First-principles data

Crystal & Space group & System & Method & Remark & Result \\
\hline
Sc_Pt in Pt(111) (site depth 2.3 Å) & - & - & BEEF-vdW on rescaled rev-vdW-DF2 geometries & the same calculation in rev-vdW-DF2 missed its lab check on pure metals & E_f(Sc_Pt) with respect to solid Sc and Pt -4.55 eV; energy of segregation from the corresponding site 4.6 Å deep to this site (negative if favorable) -0.36 eV \\
Si0.5Ge0.5(001) channel strained to Si with HfO2/SiO2 as gate dielectric & - & added O atom (bonded to 1 H at 0.96 Å and 1 Si at 1.64 Å with an angle of 118°; 0.3 Å into the amorphous SiO2 from the Si0.5Ge0.5/SiO2 interface at the channel's upper face) at a Si dangling bond (backed by one Ge, one O and one Si) with added OH (charge 0; 0.2 Å into the amorphous SiO2 from the Si0.5Ge0.5/SiO2 interface at the channel's upper face) in a stack & PBEsol ΔSCF on HSE06 geometries & atoms' shifts narrowly missed their lab check; one small model of the interface; the alloy is an ordered stand-in & O 1s core-level shift (CLS) referenced to the mean binding energy within the a-SiO2 on the channel's upper side in the absence of the defect -0.56 eV; ΔEIS(O 1s) relative to the mean line in defect-free amorphous SiO2 on the channel's upper face -0.14 eV; final-state (screening) part of the O 1s shift relative to the mean line inside the amorphous SiO2 on the channel's upper face without the defect -0.42 eV \\
monoclinic Ga2O3 & - & aluminum-iron pair (Al_Ga–Fe_Ga), charge +1, spin 2, on the Ga site with 6 O at a mean 2.00 Å and the Ga site with 6 O at a mean 2.00 Å, about C1 symmetry, nucleus: O with 2 Ga at 1.87 to 1.99 Å, 1 Al at 1.97 Å and 1 Fe at 2.18 Å, 2.18 Å from the atom with the most spin & DD-PBE0 on HSE06 geometries & the ground state is unsure & ¹⁷O A_iso -12.1 MHz; anisotropic ¹⁷O hyperfine coupling constant b (A∥ = a + 2b) -4.08 MHz; eQV_zz/h at the ¹⁷O nucleus -2.44 MHz; site spin magnetisation (Voronoi-cell integration) 0.086 electrons \\
H3PO4-induced splitting of GeH2(OH)-SeGeH3 (GeSe model cluster) at its Ge–Se bond under aqueous conditions & - & 3 extra explicit H2O, [etchant] = 1 M, direct route, no adduct & PBE0-D3(BJ)/SMD//B3LYP-D4 & this method missed its lab check; rough, as its top isn't a saddle & Δ‡G at 25 °C (greatest increase from the reactants or any preceding local minimum) 77.5 kJ/mol; log10 k (Eyring, per bond, k in s⁻¹, 25 °C, 1 M etchant) -0.8 \\
alpha-Al2O3 & R-3c & nitrogen-yttrium pair (N_O–Y_Al), charge +1, C1 symmetry, atom: the defect's N, with 1 O, 3 Al and 1 Y as neighbours & RPBE at r2SCAN's lattice & - & highest single-atom vibrational wavenumber with all other atoms frozen 733 cm^-1 \\
CH3C(O)2CHC(C)O(a) → CH3C(O)2CHCO(a) + C(a) on the rhodium (100) surface & - & - & harmonic transition-state theory on r2SCAN+rVV10//rev-vdW-DF2 & the same calculation in rev-vdW-DF2 missed its lab check on barriers & log10 of the forward rate constant in s⁻¹ at 200 °C 4.3; log10 of the forward rate constant in s⁻¹ at 300 °C 6.0; log10 of the forward rate constant in s⁻¹ at 400 °C 7.1; common logarithm of the rate constant of the back reaction in s⁻¹ per site, at 300 °C and unit coverages -5.2 \\
interstitial O near the interfaces of the HfO2/SiO2 stack on Si(110) & - & 4.1 Å into the amorphous HfO2 from interface 3, the second interface of SiO2 with HfO2, bonded to 2 Hf + 1 O at charge 0, bonded to 3 Hf at charge -2 & hybrid DFT (HSE06) & one site in one model; the defect moves or rebonds away from this site; its depth differs with its charge & integrated spin density in charge state -2 0.00 μ_B; length of the shortest bond formed by the O atom, with Hf, charge state -2 2.053 Å; intrinsic atomic orbital charge, O atom, q = -2 -0.78 e \\
reaction Ru(Me-amd)2(CO)2* → Ru(Me-amd)(CO)2* + Me-amd* on Ru(10-15) precovered with 10.6 B per nm² & - & 1.69 nm² cell, Me-amd: N,N'-dimethylacetamidinate & harmonic transition-state theory on RPBE//rev-vdW-DF2 & the surface itself rearranges; a bond is so stretched that an adsorbate may be little more than its pieces; the search may have missed a lower arrangement of the layer; only an estimate, as no saddle converged; may be too fast, as any rise to the separated fragments isn't counted & log10 of the forward rate constant in s⁻¹ at 200 °C 11.5; log10 of the forward rate constant in s⁻¹ at 300 °C 11.6; log10 of the forward rate constant in s⁻¹ at 400 °C 11.7 \\
Si(111)-(2×2) adatom/rest-atom model + 3.9 HF/nm² (adsorbed on the bare surface) & - & removal of one surface atom as SiF4(g), surface unit cell of 1.53 nm² & r2SCAN+rVV10 & not checked against measurements; a rebuilt layer, which a real surface needn't reach; an upper bound & ΔE_rem (minimum over sites found, any ligands supplied by the surface) 2.25 eV \\
amorphous indium gallium oxide with an atomic In:Ga ratio of 1:5 & - & O atom (bonded to 1 In and 2 Ga at 1.88 to 2.17 Å), undefected host, quenched structure no. 8 & HSE06 on r2SCAN geometries & such values missed their lab check; a learned potential made the glass; the sign means little, as η is near 1 & ¹⁷O C_Q -3.19 MHz \\
Cr_Mo in free-standing monolayer Janus 2H-MoSSe & - & - & rev-vdW-DF2 & its spin or shape changed in this method; not checked against measurements & ΔHf of the neutral defect from bcc Cr and bcc Mo 0.75 eV \\
zinc-blende GaP & F-43m & N on P's site next to Si on Ga's site, charge -1, Cs symmetry, local vibrational mode: the 7th highest of 8, in a phonon gap & DFT (r2SCAN) & its lab check passed, but had no case like this & ²⁸Si→³⁰Si isotope shift of the harmonic frequency for the defect's Si atom -2.1 cm^-1 \\